the reaction CH3CCHC(CH2)O* → CH3CCHC(CH)O* + H* on Mo(321)
functional: RPBE//rev-vdW-DF2
remark: not checked against measurements
energy change of the surface reaction, each species adsorbed on its own: -0.09 eV

elementary step cyclo[C(CHCH)CHCHCHCHCH]* → cyclo[C(CHC)CHCHCHCHCH]* + H* on the Ru(10-15) surface
functional: RPBE//rev-vdW-DF2
remark: not checked against measurements
energy change of the surface reaction, each species adsorbed on its own: -0.37 eV